Simulation summary

At the rev-vdW-DF2 level, Ta in place of one Co atom 0.1 Å below the Co/Si-terminated CoSi(100) surface shows a height of Ta above the clean surface's top atoms of 0.45 Å, a displacement of Ta from the lattice site of 0.51 Å, a distance from Ta to the nearest Si of 2.48 Å, a distance from Ta to the nearest Co of 2.84 Å, a Bader charge of Ta of 0.71 e and a largest displacement of a host atom of 0.19 Å.
According to HSE06, C on O's site in α-Al2O3 (space group R-3c) (in its lowest form at each charge) (remark: not checked against measurements) has a transition level above valence band (-1/-2) of 5.40 eV, a pressure coefficient of the transition level's height above the valence band (-1/-2) of 33 meV/GPa and a pressure coefficient of the transition level's depth below the conduction band (-1/-2) of 18 meV/GPa.
At the HSE06-D3(BJ)//r2SCAN+rVV10 level, the etch step *In + *OH + HBr(g) → *In-Br + H2O(g) (HBr turning OH into H2O, with its Br going to In; once the site has reacted with 1 HBr) on bare amorphous InGaZnO4 (1.16 nm² cell) (remark: not checked against measurements; one patch of a glass that a learned potential made; other bonds change too; the reference surface relaxed to a lower form) shows a reverse barrier (from the adsorbed products) of 1.43 eV and an overall barrier (largest rise from any state to a later one, desorption included) of 1.24 eV.
At the r2SCAN level, interstitial Cl at the Frank partial of interstitial type in Si (space group Fd-3m, cubic) (Burgers vector 1/3⟨111⟩, line along ⟨110⟩, fault plane (111), core structure: 5/7 ring, with every atom fourfold, one defect per 15.4 Å of line) shows a distance from Cl to its nearest atom (in the bulk, charge +1) of 2.14 Å and a Löwdin charge of Cl (in the bulk, charge +1) of 0.00 e.
According to transition-state theory on optB88-vdW//r2SCAN+rVV10, butanoic acid adsorbed on clean tungsten (110) surface (1.13 nm² supercell) (remark: not checked against measurements; the adsorbed molecule has a nearly broken bond) has a Arrhenius activation energy of molecular desorption (250 °C) of 1.95 eV, a log10 of the rate constant of molecular desorption in s⁻¹ (150 °C) of -4.4, a log10 of the rate constant of molecular desorption in s⁻¹ (250 °C) of 0.1, a log10 of the rate constant of molecular desorption in s⁻¹ (350 °C) of 3.1 and a log10 of the rate constant of molecular desorption in s⁻¹ (450 °C) of 5.2.
According to r2SCAN+rVV10, the reaction Si* + Hhfac(g) → Si(hfac)* + H* (on O) at a top Si atom (originally bonded to 4 O) on amorphous SiO₂ with 1.4 free OH per nm² (1.45 nm² surface cell) (remark: not checked against measurements; a state may be metastable; one patch of a glass that a learned potential made; the site is in a strained three-membered ring; the surface is metastable, as it has a lower form) has a reaction energy of the ligand's uptake of -1.45 eV.
According to RPBE on r2SCAN geometries, Sn on Ru's site at the coherent twin boundary on (10-11) in Ru (space group P63/mmc) (remark: not checked against measurements) has a segregation energy (on the tighter site in the fault plane, negative if bound) of -0.165 eV and a segregation energy (on the lowest site near the fault, negative if bound) of -0.187 eV.
At the HSE06 level, the W_Hf defect in m-HfO₂ (total magnetization (μB): 2 for q = -2, 1 for q = -3, metastable minimum for q = -3) (remark: one charge is never the lowest (negative U); the same atoms are lower as another defect; one charge would lose its carrier to a band; such energies were too low in their lab check) shows a vertical photoionization energy (electron release from charge -3) of 1.05 eV.
At the r2SCAN+rVV10 level, a surface Ti atom (bonded to 5 N, and to N of the adsorbate; 0.1 Å below the adsorbate-free surface's top heavy atom; one of 2 alike) beside the adsorbed product of the step Hf(NEtMe)4 → Hf(NEtMe)3* + NEtMe* on bare (100) face of TiN (at a coverage of 0.86/nm²) (remark: the product may have lower forms) shows a shortest bond length Ti-N of 2.02 Å, a longest bond length Ti-N of 2.25 Å and a bond length Ti-N (to the adsorbate) of 2.53 Å.
According to transition-state theory on rev-vdW-DF2//r2SCAN+rVV10, the etch step (*N)2(*NH)Si(CH3) + HF(g) + H2O(g) → (*N)2(*NH)SiF + CH4(g) + H2O(g) (HF replacing CH3, with H2O as the proton's relay) on β-Si3N4(0001) with 6.0 NH2 and 6.0 NH per nm² (1.50 nm² cell) (remark: r2SCAN+rVV10 missed its lab check on barriers) has a log10 of the rate constant of crossing the barrier in s⁻¹ (from the adsorbed state, 25 °C) of -17.0, a log10 of the rate constant of crossing the barrier in s⁻¹ (from the adsorbed state, 250 °C) of -4.4 and a log10 of the rate constant of crossing the barrier in s⁻¹ (from the adsorbed state, 600 °C) of 2.3.
According to LAK + Boltzmann transport with a constant mean free path, Zr3Cu4Si6 (space group I4/mmm) (r2SCAN structure) (remark: not checked against measurements) has a transverse orbital magnetoresistance Δρ/ρ (averaged over three axes, with field times mean free path at 100 T nm) of 3.6 %, a transverse orbital magnetoresistance Δρ/ρ (averaged over three axes, with field times mean free path at 1000 T nm) of 83 %, a longitudinal orbital magnetoresistance Δρ/ρ (averaged over three axes, with field times mean free path at 100 T nm) of 1.7 % and a longitudinal orbital magnetoresistance Δρ/ρ (averaged over three axes, with field times mean free path at 1000 T nm) of 22 %.
At the scalar-relativistic r2SCAN level, the isolated neutral Ti–Fe diatomic system (lowest-lying state found, measured from the free-atom dissociation limit) (remark: not checked against measurements) shows an interaction energy (0.5 Å apart) of 1045.9 eV, an interaction energy (0.6 Å apart) of 528.8 eV and an interaction energy (0.7 Å apart) of 277.0 eV.
At the a mean-field microkinetic model on optB88-vdW//rev-vdW-DF2 (worse than guessing on published processes) level, thermal ALD of rhodium films on the Rh(211) substrate by sequential exposures to [Rh(acac)3] and H₂ (doses: 10 Pa for 2 s then 100 Pa for 10 s, with 5 s purges, acac: acetylacetonate) (remark: this model missed its lab check; every site acts as a step edge in the model; the model has no sink for the precursor's carbon, so any that stays limits growth; saturation is unsure, as dense layers rebuild the surface; self-limited growth) shows a net Rh growth per cycle (200 °C) of 0.34 atoms/nm², a net Rh growth per cycle (300 °C) of 1.0 atoms/nm² and a net Rh growth per cycle (400 °C) of 0.90 atoms/nm².
According to rev-vdW-DF2//r2SCAN+rVV10, the reaction HF(g) → F(surface) + 1/2 H2(g) on initially bare GaN(10-10), after adsorbing 2.0 F per nm² (0.99 nm² cell) (remark: not checked against measurements) has a mean reaction energy (from zero up to this coverage) of 0.03 eV.
At the r2SCAN with a full core hole level, an O atom (neighbours Zn at 1.88 Å (which has 4 O), Zn at 1.91 Å (4 O), In at 2.07 Å (5 O); 3.73 Å from the defect) at an O vacancy (charge 0; the missing O was bonded to 3 In; nearest metals In at 2.0 Å, Zn at 2.2 Å, In at 2.4 Å, In at 2.5 Å and In at 2.9 Å) in a-In–Ga–Zn–O with cation ratio In:Ga:Zn = 5:1:3 (1 eV broadening, energies calibrated against the measured ZnO peak) (remark: such values missed their lab check; a learned potential made the glass; the structure isn't a minimum in HSE06; it may ionize in a larger cell) shows an onset of the O K-edge absorption (where the cross-section reaches 0.25 Mb) of 531.47 eV, a centroid of the O K-edge absorption (over 528 to 548 eV) of 538.56 eV, a peak energy of the O K-edge absorption (1st of 3 peaks) of 536.6 eV, a peak energy of the O K-edge absorption (2nd of 3 peaks) of 540.0 eV and a peak energy of the O K-edge absorption (3rd of 3 peaks) of 546.6 eV.
According to r2SCAN+rVV10, W(CO)6 adsorbed on Mo(110), with half a layer of O in threefold hollows (2×1) (coverage 0.89 per nm², intact) (remark: at best metastable, as a reacted form is lower in r2SCAN+rVV10) has a shortest bond from adsorbate O to surface Mo of 2.17 Å, a shortest bond from adsorbate C to surface Mo of 2.04 Å, a largest change in W-C bond length on adsorption of 0.195 Å and a largest change in C-O bond length on adsorption of 0.154 Å.